DFT results

Task: estimate the r2SCAN+rVV10 result for a neutral native iodine interstitial in orthorhombic ordered CsCl0.25I0.75 (Cmmm) (32-atom cell, from the pure elements) (remark: doubtful: the cell, or its vacuum, may be too small for this result).
Answer: formation energy E_f 0.36 eV

Task: estimate the PET-OMat-S (machine-learned potential) result for the (010) surface of LaPd8In2 (P-1) (6.2 Å film).
Answer: surface energy per unit area 1.11 J/m2

Q: What does DFT (PBEsol) give for the (11-20) surface plane of rhombohedral Pd3Au2In2Sn (R3m) (4.4 Å film)?
A: The surface energy per unit area is 0.97 J/m2.

Task: estimate the HSE06 hybrid DFT result for LaScGeO5 (C2/c).
Answer: length of lattice vector a 6.891 Å, unit-cell edge length b 9.279 Å, c 7.297 Å and ∠(a, c) of the conventional cell 111.9 °

Task: estimate the DFT-LDA result for NaLi2TeF (P4/mmm).
Answer: bulk modulus B 44 GPa

Q: What does HSE12s give for the (11-20) surface of BaTiH4 (R-3m) (8.6 Å film) (remark: doubtful: it includes the strain energy of another functional's geometry)?
A: The surface energy per unit area is -0.25 J/m2.

Q: What does r2SCAN meta-GGA give for the (100) surface plane of tetragonal Hf2Co2In (P4/mbm) (7.1 Å film)?
A: The mean distance to the closest neighbouring atom is 2.574 Å, the film thickness (nucleus to nucleus) is 5.617 Å and the smallest interatomic separation is 2.500 Å.

Q: What does OFR2 give for a tantalum dopant on a tungsten site (site 2 of 3) in monoclinic V6W5Mo (C2/m) (1 in 10) (remark: doubtful: it includes the strain energy of another functional's geometry)?
A: The substitution energy is 0.28 eV.

Task: estimate the DFT (PBEsol) result for the (100) surface of SrLaAgSe3 (P21/m) (22.9 Å film).
Answer: computed band gap 1.11 eV

Q: What does HSE06 hybrid DFT give for a thin film exposing the (0001) face of Ru2IrO6 (about 8 Å thick ({111} on the underlying cubic axes))?
A: The computed band gap is 0.00 eV.

Q: What does HSE06 hybrid DFT give for the (11-20) surface of LaFe2Si (R3m) (5.9 Å film)?
A: The computed band gap is 0.00 eV.

Q: What does SevenNet-0 (machine-learned potential) give for Hg2Zn2S3Se (Cm)?
A: The bulk modulus B is 52 GPa.